First-principles data

one Cl atom on free-standing monolayer h-BN with a four-atom hole (one N and its three neighbours) whose 6 rim atoms are replaced by O | r²SCAN+rVV10 (remark: not checked against measurements) | further energy gain over its best ordinary site (at a site away from the opening, at coarser settings): 0.25 eV